Formula & Symmetry & System & Theory & Remark & Result \\
\hline
Sn in place of one Si atom in the top plane of the Ru/Si-terminated CsCl-type RuSi(110) surface & - & - & r2SCAN+rVV10 on rescaled rev-vdW-DF2 geometries & the same calculation in rev-vdW-DF2 missed its lab check on pure metals & formation energy of substitutional Sn on the Si site (relative to bulk solid α-Sn and Si) -0.29 eV; seg. energy (ref. like site at depth 4.2 Å, negative favors this site) -2.60 eV \\
4H-silicon carbide & P6$_3$mc & complex formed by a B-for-Si substitution and a B-for-C substitution ($\mathrm{B_{Si}}$–$\mathrm{B_{C}}$), most favourable atomic arrangement for each defect charge & DD-r2SCAN & not checked against measurements & acceptor ionization energy (-/0) 1.52 eV; ∂(ε(0/-1) − E$_{VBM}$)/∂P -7 meV/GPa; linear pressure coefficient of E$_{CBM}$ − ε(0/-1) 10 meV/GPa \\
fourth transition state in the aqueous cleavage of the Si-N bond of Si(NH2)3-N(SiH3)2 (a cluster model of silicon nitride) by acid hydrolysis with H3O⁺ & - & 3 further explicit waters, etchant at 1 mol/L, associative path; at this point: H transfer & B3LYP-D4/C-PCM & - & Si–N(leaving group) distance 1.945 Å; modulus of the imaginary frequency ω$_i$ 214 cm⁻¹ \\
gaseous NHiPr & - & name: isopropylaminyl radical & binary-encounter-Bethe (BEB) theory on Hartree-Fock orbitals with an ωB97M-V threshold & not checked against measurements; its ionization threshold is unsure & total electron impact ionisation cross-section at 10 eV 0.00465 Å²; total electron impact ionisation cross-section at 12 eV 0.126 Å²; total electron impact ionisation cross-section at 15 eV 0.745 Å²; total electron impact ionisation cross-section at 20 eV 2.80 Å²; total electron impact ionisation cross-section at 30 eV 6.11 Å²; total electron impact ionisation cross-section at 50 eV 9.07 Å² \\
monoclinic HfO2 & P21/c & interstitial H next to interstitial H, net spin 0 μB at charge 0 and 1 μB at charge -1 & r2SCAN + one-dimensional multiphonon theory with HSE06 coupling & one charge is never the lowest (negative U); one vibration describes it poorly; one charge would lose its carrier to a band; such values missed their lab check badly, and real capture can be far faster & direct non-radiative multiphonon capture cross-section for electrons at room temperature, defect initially in charge state 0 7e-24 cm² \\
amorphous oxide with a metal composition of In:Ga:Zn = 1:4:1 & - & Ga atom (neighbours O at 1.80, 1.87, 1.88 and 2.01 Å; nearest metal Ga at 3.13 Å; 3.59 Å from the defect) at an O vacancy (charge +1; the missing O was bonded to 3 Ga; nearest metals Ga at 1.8 Å, Ga at 2.0 Å, Ga at 2.2 Å, Zn at 2.9 Å and Ga at 2.9 Å) & DFT-r2SCAN & a learned potential made the glass; it may ionize in a larger cell; this form is never the stable one in HSE06 & s-like net spin within the atom's PAW radius 0.006 electrons; n$_p$↑ − n$_p$↓ within the atomic PAW sphere 0.003 electrons; d-orbital spin population in the atom's PAW sphere 0.000 electrons \\
O dangling bond (backed by one Si) with added H near the interface of SiO2 on Si(110) & - & 5.8 angstroms inside the SiO$_2$ (amorphous) from interface 1 & DFT-r2SCAN & one site in one model; a lower structure may be missing; the same calculation in HSE06 missed its lab check & ΔE$_{pass}$ (molecular H$_2$ reference, E$_F$ at Si midgap, negative if exothermic) -2.04 eV \\
bare NiAl(110) & - & surface Al atom (bonded to 6 Ni and 3 Al, and to F of the adsorbate; 0.1 Å above the adsorbate-free surface's top heavy atom) beside reacted ClF3 (split into Cl (on Al and Ni) and 3 × F (on Al)), coverage 1.08 per nm² & r2SCAN ΔSCF on r2SCAN+rVV10 geometries & its lab check passed, but had no case like this; other products may be lower & Al 2p3/2 binding energy shift relative to the substrate peak 0.47 eV; Al 2p3/2 core-level shift excluding final-state screening, relative to the same line of the substrate 0.55 eV; final-state contribution to the Al 2p3/2 core-level shift relative to the substrate peak -0.08 eV \\